Simulation summary

Crystal & Space group & Method & Orientationally averaged unscreened plasma frequency [eV] & Unscreened plasma energy in the basal plane [eV] & Bare c-axis plasma frequency ω$_{p}$,c [eV] & (ρλ)_avg over directions [10⁻¹⁶ Ω m²] & Basal-plane resistivity scaling figure of merit (ρ$_{0λ}$) [10⁻¹⁶ Ω m²] & (ρλ)_c [10⁻¹⁶ Ω m²] \\
\hline
Be (beryllium) & P6$_{3}$/mmc, no. 194 & PBEsol & 5.600 & 5.989 & 4.727 & 19.77 & 17.73 & 25.69 \\